Calculations on a complex of an yttrium-on-hafnium substitution and an oxygen-site vacancy in ferroelectric orthorhombic hafnium dioxide (charge 0, spin 1/2, on the O site with 3 Hf at a mean 2.10 Å, about C1 symmetry, nucleus: Hf with 6 O at 2.02 to 2.22 Å, 3.57 Å from the atom with the most spin) with HSE06 hybrid DFT (remark: hardly checked against measurements for such a metal; the electron may be partly the host's own; the orbital term is left out, and may be large; the isotropic part lacks core polarization) yield a ¹⁷⁷Hf isotropic hyperfine parameter a_iso of 68.4 MHz and a ¹⁷⁷Hf anisotropic hyperfine parameter b (A∥ = a + 2b) of 9.07 MHz.